| Formula | Space group | System | Functional | Remark | Result |
|---|---|---|---|---|---|
| hydroxyl-terminated monoclinic HfO<sub>2</sub>(-111) with 2.3 terminal and 2.3 bridged OH per nm² | - | band of the O-H stretch of hydrogen-bonded OH bonded to two Hf (the lower in wavenumber of 2 such; one mode per cell) at the reacting site after the step O-H* + HfI4 → O-HfI3* + HI, computational cell 1.3 nm² in area | rev-vdW-DF2 | the product may have lower forms | mean bond length ⟨r⟩ of the stretching bonds 1.019 Å |
| gas-phase reaction e + (CF<sub>3</sub>)<sub>2</sub>CO → CF<sub>3</sub>⁺ + CF<sub>3</sub>CO + 2e | - | parent molecule: hexafluoroacetone | r²SCAN-D4//ωB97X-D3(BJ) | - | thermodynamic threshold energy at 0 K 12.34 eV |
| monoclinic IGZO (InGaZnO<sub>4</sub>) | P2/m, #10 | silver at the gallium position, Ga and Zn ordered in rows, charge -1, spin 1/2, about Cs symmetry, nucleus: Zn with 5 O at 2.00 to 2.13 Å, 3.12 Å from the atom with the most spin, mean of 2 alike | DD-PBE0 on HSE06 geometries | the isotropic part lacks core polarization | ⁶⁷Zn Fermi contact parameter a -4.66 MHz; ⁶⁷Zn anisotropic hyperfine constant b (A∥ = a + 2b) 0.11 MHz |
| hydrogenated a-SiC containing 42 atom % H (Si<sub>40</sub>C<sub>44</sub>H<sub>60</sub> supercell) | - | reaction Si-Si + H2O → Si-OH + H-Si of one molecule with one Si-Si bond, one site selected for a low-lying transition state, d(Si–Si) = 2.4 Å, attacked Si with 3 C and 1 Si neighbors, leaving Si with 3 C and 1 Si, ∠ at the latter = 96°, 101° and 118° from this bond | r²SCAN+rVV10 | this method missed its lab check on reaction energies; the glass is a bond-switching model | product-state energy with the free molecule plus empty glass as the zero of energy (negative = more stable) -0.38 eV |